Simulation summary

BaVSi3O9 [Cc] by r2SCAN+U => atomic volume 13 Å³/atom
Lu7Y8MnO16(O2)8 [P1] by DFT (r2SCAN) => atomic volume 12 Å³/atom